Computed values

| Formula | Space group | Theory | Density of states within about 0.2 eV of the Fermi level [states/eV per atom] |
|---|---|---|---|
| hafnium niobium selenide (HfNb$_{2}$Se$_{6}$) | P$\bar{3}$1m | r2SCAN | 0.519 |